Calculated properties

We ran ωB97X-D3(BJ) on gaseous Ni(OH)(dmamp)⁺ (doublet, cation of: (1-dimethylamino-2-methyl-2-propoxo)(hydroxo)nickel) and found that its charge on the Ni atom from Hirshfeld population analysis (HPA) is 0.52 e, its Hirshfeld (stockholder) charge of coordinated OH is -0.11 e, its Hirshfeld charge on the 1-dimethylamino-2-methyl-2-propoxo ligand is 0.59 e, its integrated spin density on the Ni atom (Hirshfeld partitioning) is 0.68, its Hirshfeld N_α − N_β for the hydroxo ligand is 0.13 and its Hirshfeld spin population on the 1-dimethylamino-2-methyl-2-propoxo ligand is 0.18. When the removal of one surface atom as CO(g) on initially bare diamond(100), with symmetric dimers (2×1), after adsorbing 7.9 O per nm² (1.01 nm² cell) is calculated with HSE06//r2SCAN+rVV10 (remark: not checked against measurements; a rebuilt layer, which a real surface needn't reach; an upper bound; r2SCAN+rVV10's magnetism here may be an artefact), the energy of removal at the most favourable site found, using surface ligands where any are needed is 2.24 eV. When the magnesium-hydrogen pair (Mg_Ti–H_i) in anatase (titanium(IV) oxide) (charge 0, spin 1/2, about Cs symmetry, nucleus: H with 1 O at 0.97 Å, part of the defect, 4.58 Å from the atom with the most spin) is calculated with HSE (remark: this charge is never the stable one), the ¹H Fermi contact coupling is 0.00 MHz, the T(¹H) (A∥ = A_iso + 2T) is 0.72 MHz and the integrated spin magnetization in the atom's Voronoi volume is 0.000 electrons. We ran ωB97M-V/SMD//B3LYP-D4 on Sc–N bond cleavage in ScCl2(H2O)-NHSc(OH)2(H2O) (a cluster model of ScN) by HCl in aqueous solution (3 further explicit waters, etchant at 1 mol/L, its parts already together, a path on which the metal first binds the new group) (remark: this method missed its lab check; includes the metal's uptake of water; the metal may hold too few waters; forms with a further bridge, which can be much lower, were left out) and found that its Gibbs energy change ΔG for forming the prereaction complex from the separated reactants at 25 °C is -129.8 kJ/mol, its relative Gibbs energy of TS1 (Sc-Cl formation, 25 °C, separated reactants taken as zero) is -103.8 kJ/mol, its relative Gibbs energy ΔG of the intermediate (bond uncleaved, incoming non-water group bound to the metal, 25 °C, separated reactants as zero) is -151.2 kJ/mol, its free energy of the second transition state (Sc–N bond breaking and hydrogen transfer) with respect to the isolated reactants at 25 °C is -79.8 kJ/mol and its Gibbs free energy of the product complex relative to the separated reactants at 25 °C is -186.5 kJ/mol.